1. SnGeP2 (I-42d): AM05 DOS near EF (about ±0.2 eV) 0.247 states/eV per atom
2. Hf4Nb3 (Imm2): DFT-LDA DOS near EF (about ±0.2 eV) 1.319 states/eV per atom
3. CsCl-type LaZn (Pm-3m): rSCAN DOS near EF (about ±0.2 eV) 1.008 states/eV per atom, mean Fermi speed 4.079 10⁵ m/s
4. MnFe2CoNi2 (P2/m), +1.6% [010] uniaxial strain, lateral dimensions fixed: GGA-PBE DOS near EF (about ±0.2 eV) 0.717 states/eV per atom, spin polarisation in the vicinity of the Fermi level -46.74 %, highest spin magnetic moment among all atomic sites 3.231 μB, strain energy per atom 2.231 meV/atom, σ (uniaxial, tension positive) 3.705 GPa
5. Ge2C (Imm2): r²SCAN DOS near EF (about ±0.2 eV) 0.033 states/eV per atom
6. BaCuGaH6 (F-43m), keeping the BaCuAlH6 lattice: GGA-PBEsol DOS near EF (about ±0.2 eV) 0.126 states/eV per atom
7. Au2SiP2 (Cmcm): DFT-LDA DOS near EF (about ±0.2 eV) 0.308 states/eV per atom
8. SrMg (Pm-3m), keeping the SrCd lattice: GGA-PBEsol DOS near EF (about ±0.2 eV) 0.785 states/eV per atom, mean Fermi speed 4.808 10⁵ m/s
9. MoGeSi (I4mm): r²SCAN DOS near EF (about ±0.2 eV) 0.094 states/eV per atom
10. FePtNi2 (Cmmm): WC DOS near EF (about ±0.2 eV) 1.029 states/eV per atom, mean Fermi speed 2.803 10⁵ m/s, spin polarisation in the vicinity of the Fermi level -62.09 %, highest spin magnetic moment among all atomic sites 2.992 μB
11. B2 MgAg: GGA-PBE DOS near EF (about ±0.2 eV) 0.288 states/eV per atom, mean Fermi speed 12.62 10⁵ m/s, Voigt–Reuss–Hill shear modulus 28.70 GPa, VRH Young's modulus 74.96 GPa, C11 81.31 GPa, C12 55.89 GPa [measured: C11 87.2 GPa (beta', single crystal, 77 K), C12 57.65 GPa (beta', single crystal, 200 K)]
12. ZnY2SnS6 (P-6m2): r²SCAN+rVV10 (remark: doubtful) DOS near EF (about ±0.2 eV) 0.157 states/eV per atom
13. NbTaC (R3m): RPBE DOS near EF (about ±0.2 eV) 0.677 states/eV per atom, mean Fermi speed 3.541 10⁵ m/s
14. rock-salt CdO: PBEsol+SOC (remark: doubtful) DOS near EF (about ±0.2 eV) 0.051 states/eV per atom
15. W2Mo (Fmmm), +3% uniaxial strain along [100], other dimensions held: GGA-PBE DOS near EF (about ±0.2 eV) 0.536 states/eV per atom, strain energy per atom 20.31 meV/atom, σ (uniaxial, tension positive) 13.19 GPa
16. MgSnO2I2 (Pmm2), on the lattice of MgGeO2I2: PBE+D3(BJ) DOS near EF (about ±0.2 eV) 0.280 states/eV per atom
17. rutile TaO2, at 6 GPa: GGA-PBEsol DOS near EF (about ±0.2 eV) 0.383 states/eV per atom
18. Fe2CoPd (P4/mmm): GGA-PBE DOS near EF (about ±0.2 eV) 0.714 states/eV per atom, mean Fermi speed 3.436 10⁵ m/s, spin polarisation in the vicinity of the Fermi level -59.49 %, highest spin magnetic moment among all atomic sites 2.796 μB
19. Ag3Cu3Sn2 (Pmm2), -1.5% biaxial strain in the (001) plane, other dimensions held: GGA-PBE DOS near EF (about ±0.2 eV) 0.263 states/eV per atom
20. HfTi3 (Pmmm): DFT-LDA DOS near EF (about ±0.2 eV) 1.720 states/eV per atom, mean Fermi speed 2.715 10⁵ m/s
21. rock-salt AgF (Fm-3m): RPBE (remark: doubtful) DOS near EF (about ±0.2 eV) 0.107 states/eV per atom
22. SnSiGe2 (R3m), +2% biaxial strain in the (10-10) plane: GGA-PBE DOS near EF (about ±0.2 eV) 0.060 states/eV per atom
23. NbVSe2Te2 (P-6m2), at 3 GPa: GGA-PBEsol DOS near EF (about ±0.2 eV) 1.123 states/eV per atom, spin polarisation in the vicinity of the Fermi level -13.13 %, highest spin magnetic moment among all atomic sites 0.463 μB
24. HfZrCrN3 (Imm2), at 4 GPa: PBE+rVV10L (remark: doubtful) DOS near EF (about ±0.2 eV) 0.421 states/eV per atom
25. TiNbN2 (P4/mmm), uniaxial strain ε = +1.6% along [001]: GGA-PBE (remark: doubtful: the k-mesh, or the interpolation on it, may be too coarse) DOS near EF (about ±0.2 eV) 0.496 states/eV per atom, mean Fermi speed 7.207 10⁵ m/s
26. TiCo2Al2 (I4/mmm), -1% isotropic strain within the (001) plane: GGA-PBE DOS near EF (about ±0.2 eV) 0.830 states/eV per atom, spin polarisation in the vicinity of the Fermi level -18.05 %, highest spin magnetic moment among all atomic sites 1.320 μB, strain energy per atom 0.793 meV/atom, half-trace of the in-plane stress tensor (compression negative) -1.101 GPa
27. Co3Ni2Ru (P-3m1): GGA-PBE DOS near EF (about ±0.2 eV) 1.291 states/eV per atom, spin polarisation in the vicinity of the Fermi level -44.97 %, highest spin magnetic moment among all atomic sites 1.814 μB
28. B2 NiMn (Pm-3m), +1% isotropic strain within the (001) plane: GGA-PBE DOS near EF (about ±0.2 eV) 0.727 states/eV per atom, mean Fermi speed 3.680 10⁵ m/s, spin polarisation in the vicinity of the Fermi level -56.25 %, highest spin magnetic moment among all atomic sites 3.556 μB, strain energy per atom 0.753 meV/atom, half-trace of the in-plane stress tensor (compression negative) 0.846 GPa
29. BaSrTi2Se6 (P4/mmm), at 8 GPa: revPBE (remark: doubtful) DOS near EF (about ±0.2 eV) 0.288 states/eV per atom
30. WTiO4 (Cmmm), +3% uniaxial strain along [001], other dimensions held: GGA-PBEsol DOS near EF (about ±0.2 eV) 0.654 states/eV per atom, strain energy per atom 11.19 meV/atom, σ (uniaxial, tension positive) 11.20 GPa
31. HfTiN2 (P-6m2), +2% [1-100] uniaxial strain, lateral dimensions fixed: PW91 DOS near EF (about ±0.2 eV) 0.267 states/eV per atom
32. Mg3Sb2P4 (P-43m), +3.6% isotropic strain within the (001) plane: GGA-PBE DOS near EF (about ±0.2 eV) 0.206 states/eV per atom, half-trace of the in-plane stress tensor (compression negative) 2.285 GPa